Simulation summary

* LuSbI6 (space group C2): HSEsol calculated Eg^dir 3.214 eV
* Sr4BaS5 (space group I4/mmm), on the lattice of Sr4PbS5: DD-RSH-CAM calculated Eg^dir 3.963 eV
* CsCu3Se2 (space group P-3m1): PBEsol+D3(BJ) calculated Eg^dir 1.345 eV
* Cu2ScAlSe4 (space group I-42m), biaxially strained by +1% in the (001) plane: BLYP calculated Eg^dir 1.102 eV
* AlB5P5As (space group Pm): HSE06 calculated Eg^dir 0.642 eV
* strontium magnesium tungstate (space group P-1): HSE06 calculated Eg^dir 4.518 eV; vs measured: Sr2MgWO6 (I4/m): optical gap = 3.6 eV (onset of absorption, approximate)
* rutile stannic oxide, uniaxial strain ε = -1.2% along [100]: DSH calculated Eg^dir 4.132 eV; vs measured: unstrained SnO2 (rutile, P42/mnm): band gap = 3.7 eV
* Sn2AlTaO6 (space group R-3): AM05 calculated Eg^dir 1.923 eV
* barium hexafluoroplumbate(IV) (space group R-3m): DD-r²SCANH calculated Eg^dir 8.141 eV
* MgSc2SiN4 (space group I-42m): PBEsol calculated Eg^dir 2.911 eV
* Al2B3N5 (space group I-4m2), at 2 GPa: DD-PBE0 calculated Eg^dir 5.153 eV
* orthorhombic indium orthovanadate, [010], [001] shear strain component = +1.5%: GW (G₀W₀@r²SCAN) calculated Eg^dir 5.482 eV
* Cs3RbNa2As2 (space group P3m1): B3PW91 calculated Eg^dir 1.222 eV
* Li4HF3 (space group Pm-3m): PBEsol calculated Eg^dir 6.834 eV
* MgS (space group R3m): evGW@r²SCAN calculated Eg^dir 5.891 eV
* TiIrBi (space group F-43m), at 2 GPa: HSE06 calculated Eg^dir 1.542 eV
* BaSrBiF (space group P4/nmm), at the lattice parameters of BaCaBiF: PBEsol calculated Eg^dir 0.577 eV
* Ca2ZrSnN4 (space group P2/m), at 6 GPa: vdW-DF-cx calculated Eg^dir 1.128 eV
* Ba2LaTaO6 (space group R-3), uniaxial strain ε = +2.4% along [1-100]: HSE06 (remark: doubtful: the cells may differ in a second way, such as a distortion that only some of them made, so their differences needn't come from the stated change) calculated Eg^dir 5.212 eV, uniaxial stress σ (positive in tension) 2.989 GPa
* Al3As2Sb (space group I-4m2), biaxially strained by +0.75% in the (110) plane: LDA calculated Eg^dir 1.053 eV
* As4Se5 (space group P21/m): HISS+SOC calculated Eg^dir 2.081 eV
* LiTlHfF6 (space group P312): RS-DDH calculated Eg^dir 8.900 eV
* Ag2Ga2GeO6 (space group C2/m): HISS calculated Eg^dir 3.409 eV
* MgCd3Te4 (space group Pmm2), [001], [010] shear strain component = +2.4%: HSE06 calculated Eg^dir 1.850 eV, energy relative to the unstrained structure 1.248 meV atom⁻¹, shearing stress (τ) 0.477 GPa
* HfGeO4 (space group Cmmm), +1% biaxial strain in the (001) plane: evGW0@r²SCAN calculated Eg^dir 3.849 eV
* Ba2SrSeO6 (space group Fm-3m), at the lattice parameters of Ba2CaSeO6: evGW0@PBEsol calculated Eg^dir 5.769 eV
* W2SeS2Te (space group Cm), +1% [001] uniaxial strain, lateral dimensions fixed: HSE12s calculated Eg^dir 0.798 eV
* Na2Li2SSe (space group P4mm): mTASK calculated Eg^dir 6.077 eV
* SnPbSi2O8 (space group C2/m), on the lattice of SnGeSi2O8: r²SCAN+rVV10 calculated Eg^dir 3.304 eV
* Al5P3BiSb (space group R3m), [1-100], [0001] shear strain component = +1.8%: HSE06 (remark: doubtful) calculated Eg^dir 0.559 eV
* CaRuCdH6 (space group Cm), at the lattice parameters of BaRuCdH6: PBEsol calculated Eg^dir 1.486 eV
* AgPbTeF (space group P4/nmm): HSE06 calculated Eg^dir 2.034 eV